Computed values

Q: What does r²SCAN give for a neutral oxygen monovacancy (V<sub>O</sub>) (site 1 of 3) in K<sub>2</sub>WO<sub>4</sub> [#12] (supercell of 28 atoms)?
A: The average outward displacement of the defect's nearest neighbors is 0.283 angstrom and the maximum atomic displacement in the host lattice is 0.376 angstrom.

Task: estimate the PBE result for Cu<sub>5</sub>NiAl<sub>2</sub> [#224].
Answer: cell volume per atom 12.3 Å^3/atom

Q: What does SevenNet-0 (machine-learned potential) give for a neutral Co-on-Al antisite (next to 6 Al and 4 Co) in HfCo4Al8 [C2/m] (26-atom cell, from the pure elements)?
A: The defect formation energy is 0.43 eV.

Task: estimate the PET-OMAD-S+D3(BJ) (machine-learned potential) result for a neutral sulfur monovacancy (V<sub>S</sub>) (site 2 of 4) in ordered Mo<sub>0.75</sub>W<sub>0.25</sub>S<sub>2</sub> [#44] (24-atom supercell, referenced to the pure elements).
Answer: defect formation energy 3.48 eV